First-principles data

Q: What does DFT (r2SCAN) give for the Si–N complex (SiGe–NGe) in diamond-cubic Ge (at the experimental lattice constant, q = 0, point group Cs)?
A: The Si–N bond length at the defect (64-site supercell, single k-point) is 1.797 Å and the net μ_spin is 1 μB.

Q: What does r²SCAN+rVV10 give for a Si atom (in C4H12NSi; bonded to N and 2 C, and to O of the surface) of reacted SiMe2(NMe2)2 (split into C4H12NSi (on Hf and O) and C2H6N (on Hf)) on bare m-HfO2(-111) surface (at a coverage of 0.76/nm²) (remark: other products may be lower)?
A: The Si–N bond length is 1.80 Å, the shortest Si–C bond length is 1.85 Å, the longest Si–C bond length is 1.86 Å, the silicon–oxygen bond distance to the surface is 1.63 Å and the height along the surface normal, measured from the adsorbate-free slab's topmost heavy atom is 1.6 Å.

Task: estimate the r²SCAN+rVV10 result for a Si atom (bonded to N and 3 C) of intact adsorbed SiMe3(NMe2) on pristine ruthenium (0001) substrate (at a coverage of 0.99/nm²).
Answer: Si–N bond length 1.82 Å, shortest Si–C bond length 1.86 Å, longest Si–C bond length 1.88 Å and height along the surface normal, measured from the adsorbate-free slab's topmost heavy atom 3.4 Å

Task: estimate the r²SCAN+rVV10 result for a Si atom (in a molecule with no bond to the surface; bonded to N and 3 C) of intact adsorbed SiMe3(NMe2) on OH-terminated amorphous SiO2 (4.1 OH nm⁻²) (at a coverage of 0.69/nm²) (remark: one small patch, and a learned potential made the glass; the surface is metastable, as it has a lower form).
Answer: Si–N bond length 1.80 Å, shortest Si–C bond length 1.86 Å, longest Si–C bond length 1.87 Å and height along the surface normal, measured from the adsorbate-free slab's topmost heavy atom 0.6 Å

Task: estimate the HSE06 at r²SCAN's lattice result for the Si–Mg complex (SiN–MgSi) in beta-Si3N4 (defect charge +1, Cs point symmetry).
Answer: minimum Si-N bond distance at the defect site 1.875 Å

Task: estimate the r²SCAN+rVV10 result for a Si atom (bonded to 2 N and 2 C) of intact adsorbed SiMe2(NMe2)2 on pristine rhodium (111) substrate (at a coverage of 1.01/nm²).
Answer: Si–N bond length 1.80 Å, shortest Si–C bond length 1.85 Å, longest Si–C bond length 1.88 Å and height along the surface normal, measured from the adsorbate-free slab's topmost heavy atom 3.1 Å